DFT results

At the WC level, Ba2ZrTiO6 in Fm-3m (-1.5% uniaxial strain along [110]) shows an electron effective mass of 0.56 m₀.
According to DFT-LDA, HfPtS4 in C2/m, no. 12 has an electron effective mass of 0.38 m₀.
At the TPSS level, Al2GaO6Sc in R3, no. 146 shows an electron effective mass of 0.42 m₀.
At the LAK level, rock-salt SSr (uniaxial [001] strain of +3%, laterally clamped) (remark: doubtful) shows an electron effective mass of 0.45 m₀.
According to DFT-LDA, Hf3N8Si3 in Imm2, no. 44 has an electron effective mass of 0.83 m₀.
At the r²SCAN level, InSe5Sr2Y in Cmc2_1, no. 36 shows an electron effective mass of 0.25 m₀.
At the DFT-LDA level, GeS2-II ((110) plane strained biaxially by -1.5%, remaining dimensions unchanged) shows an electron effective mass of 0.58 m₀.
At the GLLB-SC level, Cd2Cl6Zn in C2/m, no. 12 ((010) biaxial strain, ε = -0.8%) shows an electron effective mass of 0.43 m₀.
At the PBE+D3(BJ) level, Al2O3 in R-3, no. 148 (uniaxial [0001] strain of +2%, laterally clamped) shows an electron effective mass of 0.38 m₀.
At the GGA-PBEsol level, ScGe2TaO6 in Fm-3m shows an electron effective mass of 0.28 m₀.
According to rSCAN, berlinite (AlO4P) has an electron effective mass of 0.51 m₀.
At the GGA-PBE level, TlNbO4 in Cmmm shows an electron effective mass of 0.28 m₀.
At the GGA-PBEsol level, AsO8SbV2 in P1, no. 1 (remark: doubtful) shows an electron effective mass of 4.95 m₀.
According to GGA-PBEsol, cubic perovskite AlO3Y has an electron effective mass of 0.45 m₀.
At the LAK level, AlNbO6Sr2 in P4/mmm, no. 123 (remark: doubtful) shows an electron effective mass of 0.44 m₀.
At the GGA-PBEsol level, 24R-CSi ((0001) biaxial strain, ε = +3%) shows an electron effective mass of 0.40 m₀. Measurements on unstrained CSi (α, P63mc) find an electron mass of 0.6 m_e (averaged effective mass).
At the DFT-LDA level, Rb3LiO2 in Pn-3m shows an electron effective mass of 0.38 m₀.
According to rSCAN, Mg2GeSiN4 in Pc (-1% uniaxial strain along [100]) has an electron effective mass of 0.32 m₀.
At the TPSS level, Ca2HfO6Pb in P4/mmm, no. 123 shows an electron effective mass of 0.22 m₀.
According to GGA-PBEsol, K3B2Ta2NbO12 in Amm2 has an electron effective mass of 0.58 m₀.
At the GGA-PBEsol level, K3NaO6Te2 in P-3, no. 147 ((0001) biaxial strain, ε = -1.2%) shows an electron effective mass of 1.16 m₀.
According to r²SCAN+rVV10, FeO4 in C2/c, no. 15 (lattice parameters set to RuO4 values) has an electron effective mass of 2.02 m₀.
At the DFT-LDA level, BaHI in P4/nmm, no. 129 (applied [100]–[001] shear of +3.38%) shows an electron effective mass of 0.45 m₀.
According to GGA-PBEsol, willemite-II N4Si3 in I-43d, no. 220 (remark: doubtful: the k-points may have missed a band edge, or a crossing of bands) has an electron effective mass of 0.58 m₀. As measured, N4Si3 (amorphous) has an electron mass of 0.5 m_e (film, approximate value).